We ran r2SCAN+rVV10 on La7AgBr12 (R-3) and found that its net moment is 0.00 μB per atom.
When SrMnCuGe2 (I-4m2) is calculated with r2SCAN, the net moment is 0.00 μB per atom.
We ran r2SCAN+rVV10 on K3Bi2PuS6 (C2/m) and found that its net moment is 0.00 μB per atom.
We ran r2SCAN on Sc2Co3Ge (P6_3/mmc) and found that its net moment is 0.59 μB per atom.